First-principles data

With PET-MAD-S 1.6 (machine-learned potential), we obtain for Hf3TiZr4N2 (Fmmm) a shear modulus (Hill average) of 59.89 GPa, a Young's modulus (Hill average) of 155.3 GPa, a highest zone-centre vibration of the computed cell of 556.7 cm⁻¹, an energy of mixing from Hf2Zr2N and Ti2Zr2N in the P4/mmm structure of 0.320 meV/atom, a Poisson's ratio (Hill average) of 0.297 and a longitudinal speed of sound in a polycrystal of 4.780 km/s.